First-principles data

orthorhombic BiGaZr2(0 1 0) in Amm2, 5.9 Å film | PET-OMat-S (machine-learned potential) | surface energy σ 1.3 J m-2
orthorhombic As2TaW in Pmm2, Nb_Ta, 12.5% Nb | DFT (PBEsol) | DOS within ~0.4 eV of EF 0.404 states/eV per atom
Ge3Sn2SiN8 in C2 | DFT (PBEsol) | volumetric mass density 5.839 g/cm^3 | mean distance to the closest neighbouring atom 1.839 Å | a-axis lattice constant 9.884 Å | lattice parameter b 6.904 Å | c-axis lattice parameter 7.001 Å | ∠(a, c) of the conventional cell 134.9 degrees
orthorhombic MoSi4W in Cmme, neutral N_i, 36-atom cell, from the pure elements | optB88-vdW (remark: doubtful: it includes the strain energy of another functional's geometry) | formation energy E_f 2.8 eV
hexagonal In2SSe in P6_3mc | PW91 | electron effective mass 0.10 m_0
carbon, O_C in a sheet, 1 in 32 | DFT (PBE) | ionisation energy 4.0 eV
cubic MnNi6Se8 in Fm-3m, neutral V_Se (6-fold site), 30-atom cell | DFT (PBE) | DOS within ~0.4 eV of EF 0.772 states/eV per atom | spin polarisation of the electronic states near the Fermi level 1.82 % | largest single-site spin moment (m_max) 2.809 μ_B
monoclinic TiW4(0 0 1) in C2/m, 8.2 Å film | PW91 | surface energy σ 3.8 J m-2